When Lu2C3N6 in C2/m is calculated with r2SCAN meta-GGA, the shear modulus is 23 GPa and the modulus of elasticity in tension is 63 GPa. When CaNa2P2O7 in P-1 is calculated with r2SCAN meta-GGA, the shear modulus is 28 GPa and the modulus of elasticity in tension is 70 GPa. When Ga2Ta2N in P63/mmc is calculated with r2SCAN meta-GGA, the shear modulus is 86 GPa and the modulus of elasticity in tension is 223 GPa. When Cs8Zr4Ti6Si6O35Te in P1 is calculated with r2SCAN meta-GGA, the shear modulus is 34 GPa and the modulus of elasticity in tension is 84 GPa.